- InGaZnO4 (amorphous, quench rate = 3 K/ps), In atom (bonded to 6 O; to 5 O without the defect; 3.10 Å from the defect) at an O vacancy holding one H (charge +1; as H on metal; the missing O was bonded to 3 In and 1 Zn; nearest metals Zn at 2.0 Å, In at 2.0 Å, In at 2.7 Å, In at 3.1 Å and Ga at 3.3 Å): HSE06 on r²SCAN geometries (remark: such values missed their lab check, which had only other elements; a learned potential made the glass) quadrupole coupling C_Q of ¹¹⁵In 272 MHz
- 2H-molybdenum disulfide, Na_Mo defect: DD-RSH-CAM distance from the Na atom to its nearest neighbour, S (charge 0) 2.54 Å, displacement of the Na atom from the lattice site (charge 0) 0.03 Å, distance from the Na atom to its nearest neighbour, S (charge -1) 2.55 Å, displacement of the Na atom from the lattice site (charge -1) 0.01 Å, distance from the Na atom to its nearest neighbour, S (charge -2) 2.54 Å, displacement of the Na atom from the lattice site (charge -2) 0.03 Å
- amorphous HfF4, reaction Hf* + 4 F* + 3 Hhfac(g) → Hf vacancy + HfF(hfac)3(g) + 3 HF(g) at a top Hf atom (originally bonded to 6 F), 1.39 nm² supercell: rev-vdW-DF2//r²SCAN+rVV10 (remark: r2SCAN+rVV10 missed its lab check on which materials etch; one site of one small amorphous model) overall reaction energy per atom removed 1.97 eV
- the gas-phase dissociation GeF3I → GeF2I + F: B2GP-PLYP-D3(BJ)//ωB97X-D3(BJ) (remark: not checked against measurements) bond dissociation energy at 0 K 5.09 eV
- alpha-alumina, Ir_Al defect, total magnetization (μB): 1 for q = -3, 0 for q = -4: HISS (remark: one charge is never the lowest (negative U); an unsure charge correction; this method missed its lab check) transition level above valence band (-3/-4) 7.27 eV, transition level below conduction band (-3/-4) 2.18 eV
- Al(dmap) adsorbed on Al-terminated θ-CuAl2(001) precovered with 10.9 O per nm², 1.46 nm² cell, dmap: 1-dimethylamino-2-propoxide: optB88-vdW//rev-vdW-DF2 (remark: the same calculation in rev-vdW-DF2 missed its lab check on clean surfaces; the surface itself rearranges; the layer rearranges into a lower form than its reference; the layer has a lower arrangement that the search missed; may include a further rebuilding of the surface) formation energy (against Al(s), CH4(g), H2O(g), NH3(g) and H2(g)) 0.29 eV, change in adsorption energy from the clean surface (positive if weaker) -1.83 eV
- W(CO)6/a-SiO2 with 4.1 surface Si-CH3 groups per nm², adsorbed without dissociation, 0.69/nm²: ωB97M-V//r²SCAN+rVV10 (remark: not checked against measurements; one small patch, and a learned potential made the glass) adsorption energy (negative if bound) -0.60 eV
- Mo(N(CH3)2)4* → Mo(CH3NCH2)(N(CH3)2)3* + H* on Si-precovered Mo(110) (11.4 Si/nm²), supercell area of 1.75 nm²: RPBE//rev-vdW-DF2 (remark: it binds differently on the clean surface) energy of the transition state less that on the clean surface, both relative to the gas 1.33 eV
- β-Si3N4(0001) slab carrying 6.0 OH and 6.0 NH surface groups per nm², tetrakis(dimethylamido)hafnium adsorbed on a full inhibitor layer of (dimethylamino)trimethylsilane (bound by SiMe3(NMe2) + H* → SiC3H9* + C2H7N; 2.0 per nm²), surface cell area 1.50 nm²: ωB97M-V//r²SCAN+rVV10 (remark: not checked against measurements; the slab has a lower form) molecular adsorption energy (negative if bound) -0.61 eV
- He–Pd pair (neutral atoms, isolated), most stable electronic state found, E = 0 for the dissociated atoms: scalar-relativistic MP2 (remark: not checked against measurements) interaction energy (0.3 Å apart) 811.7 eV, interaction energy (0.35 Å apart) 562.3 eV, interaction energy (0.4 Å apart) 394.9 eV, interaction energy (0.45 Å apart) 281.6 eV, interaction energy (0.5 Å apart) 204.1 eV, interaction energy (0.6 Å apart) 112.4 eV
- dissociation of Al(N(CH3)2)2(acac)* into Al(N(CH3)2)(acac)* and N(CH3)2* on Al/Ni-terminated NiAl(110), acac: acetylacetonate: RPBE//rev-vdW-DF2 activation barrier from the adsorbed reactant 0.23 eV, energy of the transition state relative to the gas-phase reactant 0.15 eV
- the gas-phase dissociative electron attachment e⁻ + SnCl3(NMe2) → SnCl2(NMe2)⁻ + Cl: B2GP-PLYP-D3(BJ)//ωB97X-D3(BJ) (remark: not checked against measurements) thermochemical threshold energy at 0 K 0.10 eV